Calculated properties

When CdZnSSe (space group Pmm2) (+2.4% (001) biaxial strain, out-of-plane dimension fixed) is calculated with MACE-MPA-0 (machine-learned potential), the strain energy is 9.003 meV per atom and the average in-plane normal stress (+ tensile, − compressive) is 2.287 GPa.